Compound, Space group, System, observed, Functional, Enthalpy of formation [eV atom⁻¹]
TaNiB2, Pnma, -, -, r²SCAN, -0.67
CsRbF2, Fm-3m, -, -, r²SCAN+rVV10, -2.86
PbPtF8, R-3, no spin, -, r²SCAN+rVV10, -1.75
chalcopyrite ZnSiAs2, -, -, formation enthalpy = -92.9 kJ/mol, r²SCAN+rVV10, -0.27